Computed values

Crystal	Space group	Case	Method	Remark	Result
Na5SrCaP3	I-4m2	(100)-oriented surface, 7.4 Å thick layer	DFT (PBE)	doubtful: the cell's symmetry or starting geometry may have kept it from a lower structure	surface energy 0.47 J/m2
SrCo2P2	I4/mmm	Sb substituting for P, 25% Sb	PW91	-	density of states within about 0.4 eV of the Fermi level 0.696 states/eV per atom; spin polarisation near the Fermi level 17.35 %; net spin moment of the cell 1.708 μB; largest spin moment on one atom 0.416 μB
GeSiS3O	P1	-	MACE-MPA-0 (machine-learned potential)	-	volume 22.4 Å³/atom
scheelite hafnium germanate	-	(001)-oriented surface, 7.8 Å thick layer	HSE06@PBE	-	calculated smallest direct gap 5.761 eV
WMoS3Te	Pmn21	free-standing 2D crystal, 1 layer thick	PBE+D3(BJ)	-	energy of formation -0.64 eV/atom
Fe2Co5	-	(100)-oriented film, ~8 Å slab cut parallel to {310} of the cubic parent structure, with Ti occupying the outermost Fe sites	DFT (PBE)	doubtful	calculated band gap 0.00 eV
Sc3InAlGaN6	Cm	-	BLYP	doubtful: it includes the strain energy of another functional's geometry	energy of formation -1.21 eV/atom
PtPd3Si2Ge2	Cmc21	-	DFT (PBEsol)	-	density of states within about 0.4 eV of the Fermi level 0.271 states/eV per atom; energy of mixing from PtPd3Si4 and PtPd3Ge4 in the Cmc21 structure 8.455 meV/atom